PBEsol run on C14 FeBe₂, (101̄0) facet, slab thickness = 10.8 Å finished: net magnetic moment μ = 0.64 μB per atom
PBEsol run on orthorhombic NiCoRu₂ (space group Pmmm), (110) facet, slab thickness = 4.2 Å (remark: doubtful) finished: net magnetic moment μ = 0.24 μB per atom
PBE run on Pd2Ni3 (space group I4/mmm) finished: net magnetic moment μ = 0.51 μB per atom
LDA run on FeNi3B2 (space group Fmm2), (110) surface, 5.4 Å film (remark: not the ground state) finished: net magnetic moment μ = 0.49 μB per atom